First-principles data

- Sc4Pd2PtAg (R-3m): DFT-r2SCAN interband ε2 (0.5 eV) 77, interband ε2 (0.75 eV) 24, interband ε2 (1 eV) 15, interband ε2 (1.25 eV) 13, interband ε2 (1.5 eV) 8.3, interband ε2 (2 eV) 5.6
- tetragonal SrRuAs<sub>2</sub> (P4/nmm): DFT-r2SCAN interband ε2 (3 eV) 9.0, interband ε2 (5 eV) 5.7
- hexagonal LaAgZn<sub>3</sub> (P6<sub>3</sub>/mmc): DFT-r2SCAN interband ε2 (0.5 eV) 81, interband ε2 (0.75 eV) 63, interband ε2 (1 eV) 41, interband ε2 (1.25 eV) 37, interband ε2 (1.5 eV) 25, interband ε2 (2 eV) 17
- cubic LaMg<sub>2</sub>In (F-43m): DFT-r2SCAN interband ε2 (0.5 eV) 70, interband ε2 (0.75 eV) 79, interband ε2 (1 eV) 31, interband ε2 (1.25 eV) 15, interband ε2 (1.5 eV) 12, interband ε2 (2 eV) 30
- NaZn13-type LaCo<sub>13</sub>: DFT-r2SCAN interband ε2 (0.5 eV) 114, interband ε2 (0.75 eV) 74, interband ε2 (1 eV) 43, interband ε2 (1.25 eV) 30, interband ε2 (1.5 eV) 26, interband ε2 (2 eV) 22
- cubic Cu<sub>4</sub>AgAu (F-43m): DFT-r2SCAN interband ε2 (3 eV) 8.5, interband ε2 (5 eV) 3.2
- tetragonal Nb<sub>2</sub>WRh (P4/mmm): DFT-r2SCAN interband ε2 (0.5 eV) 67, interband ε2 (0.75 eV) 47, interband ε2 (1 eV) 46, interband ε2 (1.25 eV) 48, interband ε2 (1.5 eV) 48, interband ε2 (2 eV) 37
- tetragonal Ag<sub>3</sub>Au<sub>12</sub>Al (P4/mmm): DFT-r2SCAN interband ε2 (0.5 eV) 96, interband ε2 (0.75 eV) 32, interband ε2 (1 eV) 18, interband ε2 (1.25 eV) 10, interband ε2 (1.5 eV) 6.1, interband ε2 (2 eV) 2.8
- monoclinic BaSrMg<sub>2</sub> (Cm): DFT-r2SCAN interband ε2 (3 eV) 5.7, interband ε2 (5 eV) 1.9
- cubic Ag<sub>2</sub>CuSn (F-43m): DFT-r2SCAN interband ε2 (0.5 eV) 28, interband ε2 (0.75 eV) 29, interband ε2 (1 eV) 21, interband ε2 (1.25 eV) 9.2, interband ε2 (1.5 eV) 15, interband ε2 (2 eV) 27
- YPdPt2 (P4/mmm): DFT-r2SCAN interband ε2 (0.5 eV) 16, interband ε2 (0.75 eV) 11, interband ε2 (1 eV) 9.9, interband ε2 (1.25 eV) 12, interband ε2 (1.5 eV) 17, interband ε2 (2 eV) 28
- hexagonal Mg<sub>6</sub>NiBi<sub>2</sub> (P-62m): DFT-r2SCAN interband ε2 (3 eV) 19, interband ε2 (5 eV) 4.3